Simulation summary

| Formula | Symmetry | System | Functional | Remark | Surface energy [J/m²] |
|---|---|---|---|---|---|
| ordered Hf$_{0.5}$Zr$_{0.5}$O$_{2}$ (1 1 0) surface | I4$_{1}$/amd, tetragonal | slab thickness = 7.1 Å | MS2 | doubtful: it includes the strain energy of another functional's geometry | 1.32 |
| Zr$_{6}$CuAs$_{2}$ (10$\bar{1}$0) surface | P$\bar{6}$2m, hexagonal | slab thickness = 6.4 Å | HSE06 | doubtful: it includes the strain energy of another functional's geometry | 1.83 |
| Mg2Ag2In | P4/mbm | (100) surface, 3.8 Å film | mBEEF | doubtful: it includes the strain energy of another functional's geometry | 0.82 |
| CaIr2Sn2 | P4/nmm | (110) surface, 4.4 Å film | PBEsol | - | 0.95 |
| La$_{2}$Pd$_{2}$Au$_{3}$ (0 0 1) surface | C2/m, monoclinic | slab thickness = 13.4 Å | HSE06 | doubtful: it includes the strain energy of another functional's geometry | 1.11 |
| ordered Sc$_{0.5}$Ga$_{0.25}$Al$_{0.25}$N (0 1 0) surface | C2/m, monoclinic | slab thickness = 7.7 Å | HSE06 | - | 2.68 |
| ordered In$_{0.2}$Ga$_{0.8}$P$_{0.4}$Sb$_{0.6}$ (11$\bar{2}$0) surface | R3m, rhombohedral | slab thickness = 8.4 Å | MACE-MPA-0 (machine-learned potential) | - | 0.42 |
| CaPt$_{3}$Si (1 0 0) surface | I4mm, tetragonal | slab thickness = 4.0 Å | r2SCAN+SOC | doubtful: it includes the strain energy of another functional's geometry | 1.42 |